Within r2SCAN+D3(BJ), the (010) surface plane of Al5ZnSc6 [Cmmm] (21.2 Å slab) is found to have a surface energy σ of 1.64 J/m2.